DFT results

[r²SCAN] Zn6Ca5Ba (Cmmm, No. 65): spectral reflectance R(λ) at 450 nm = 59 %, spectral reflectance R(λ) at 550 nm = 59 %, spectral reflectance R(λ) at 633 nm = 56 %, spectral reflectance R(λ) at 650 nm = 56 %
[r²SCAN] Al4Pt3PdLa2 (P-4m2, No. 115): spectral reflectance R(λ) at 450 nm = 49 %, spectral reflectance R(λ) at 550 nm = 55 %, spectral reflectance R(λ) at 633 nm = 60 %, spectral reflectance R(λ) at 650 nm = 62 %
[r²SCAN] Sc2Ni12Si7 (P-3): spectral reflectance R(λ) at 450 nm = 44 %, spectral reflectance R(λ) at 550 nm = 51 %, spectral reflectance R(λ) at 633 nm = 52 %, spectral reflectance R(λ) at 650 nm = 52 %
[r²SCAN] CaSc5S6 (C2/m): spectral reflectance R(λ) at 450 nm = 4 %, spectral reflectance R(λ) at 550 nm = 53 %, spectral reflectance R(λ) at 633 nm = 72 %, spectral reflectance R(λ) at 650 nm = 75 %